compound, symmetry, system, method, remark, result
Ba4SrAu2O8, I4/mmm, "La substituting for Ba, 1 in 12", DFT-PBEsol, -, energy of substitution -1.49 eV
Ti6NiBi2, P31m, "neutral O interstitial, 27-atom cell", DFT-r2SCAN, -, DOS within ~0.4 eV of EF 0.830 states/eV per atom
B2 TiZn, Pm-3m, "neutral Ti-on-Zn antisite, 32-atom cell, Zn-rich", SevenNet-0 (machine-learned potential), -, energy of formation 0.59 eV
IrPt2S6, C2/m, -, rVV10, -, frequency of the lowest Γ-point optical mode (negative values denote imaginary frequencies) 61.56 cm^-1
Cd4GaP7, P1, far pair, HISS, doubtful: it includes the strain energy of another functional's geometry, pairwise interaction energy ΔE_int (positive = repulsive) -0.303 eV
InAl2As3, P3m1, -, TM, -, calculated maximum gap around the Fermi energy 1.127 eV; calculated energy separation between the highest filled and lowest empty states 1.127 eV
Mg2PtSn, P63/mmc, -, DFT-PBEsol, -, formation energy from the elements -0.58 eV per atom
NbWGe2Si2(100), C2/m, d_slab = 4.1 Å, optB88-vdW, -, DOS within ~0.2 eV of EF 0.832 states/eV per atom